{"formula": "aqueous [SbF2(OH)(H2O)2]", "case": "distorted square pyramidal, singlet", "xc": "ωB97M-V/SMD//B3LYP-D4 with no outer waters", "intrinsic atomic orbital (IAO) charge of the Sb atom [e]": 1.72, "mean IAO ligand charge ⟨q(F)⟩ [e]": -0.68, "average net charge per water ligand from IAO population analysis [e]": 0.08, "net IAO charge on coordinated hydroxide [e]": -0.53, "partial charge on the most positive H atom from intrinsic atomic orbital analysis [e]": 0.423}
{"formula": "reaction cyclo[CH2CHCHCHCHCH]* → C6H6* + H* on Si-terminated tetragonal MoSi2(112)", "xc": "harmonic transition-state theory on r2SCAN+rVV10//rev-vdW-DF2", "remark": "the same calculation in rev-vdW-DF2 missed its lab check on barriers", "log10(kf/s⁻¹) at 200 °C": 7.8, "log10(kf/s⁻¹) at 300 °C": 9.0, "log10(kf/s⁻¹) at 400 °C": 9.9, "log10 of the site-normalized backward rate constant in s⁻¹ at unit coverages, 300 °C": 5.1}
{"formula": "gas-phase reaction Mg(NEt2)2 + NH3 → Mg(NH2)(NEt2) + HNEt2", "xc": "CCSD(T)//PBE0-D3(BJ)", "remark": "not checked against measurements; the saddle lies below the separated products; the reactants first form a complex; the barrier from the reactants' complex may be much higher", "ΔH‡ (298 K), one step, relative to separated reactants [kJ mol⁻¹]": -47.6}
{"formula": "O-vacancy defect near the Al2O3–4H-SiC(0001) interface", "case": "Al2O3/4H-SiC interface #1 (Si-face, (0001)), 5.4 Å on the amorphous Al2O3 side, bonded to 3 Al", "xc": "TASK", "remark": "one site in one model; one charge is only metastable; includes a wider rearrangement of the stack; a lower structure may be missing; the same calculation in HSE06 missed its lab check", "trap energy ET − EV for the +2/0 transition, with EV of 4H-SiC [eV]": -0.05}
{"formula": "gas-phase dissociative ionization e⁻ + AlMe(AsH3) → AlMe + AsH3⁺ + 2 e⁻", "xc": "B2GP-PLYP-D3(BJ)//ωB97X-D3(BJ)", "remark": "not checked against measurements", "thermochemical threshold Eth(0 K) [eV]": 9.76}
{"formula": "periodic (111) heterostructure of alternating SrTiO3 and CaTiO3 perovskite layers", "case": "1/3 cation monolayers per period, unstressed, P21 phase, a ≤ b ≤ c in pseudocubic notation", "xc": "LDA", "remark": "not checked against measurements; functionals disagree on how polar it is; the cell is polar, so this may be a frozen ferroelectric's response; omits the quantum motion that keeps real SrTiO3 non-polar", "ionic polarization P_ion (nominal charges) [μC/cm2]": 3.2}
{"formula": "bare W(110)", "case": "reaction AlCl3 → AlCl2* + Cl* at a full inhibitor layer of aniline (bound by aniline → C6H6N* + ½ H2; 2.0 per nm²), less one molecule per cell,, 1.48 nm² cell, gas at 10 Pa", "xc": "transition-state theory on rev-vdW-DF2//r2SCAN+rVV10", "remark": "not checked against measurements; the product can fall back, so it assumes a further step that takes 1 s; with estimated vibrations", "lg(r_net / s⁻¹) per site, competing pathways excluded, T = 150 °C": 3.0, "lg(r_net / s⁻¹) per site, competing pathways excluded, T = 250 °C": 2.5, "lg(r_net / s⁻¹) per site, competing pathways excluded, T = 350 °C": 2.1}
{"formula": "polar orthorhombic (Pca21) HfO2 with La on 6.25% of the cation sites, Y on 6.25% of the cation sites and compensating vacancies on 3.12% of the O sites", "case": "stress-free, one quasi-random Hf28La2Y2O62 cell", "xc": "r2SCAN+rVV10", "remark": "not checked against measurements", "one third of the trace of the optical dielectric tensor": 4.63}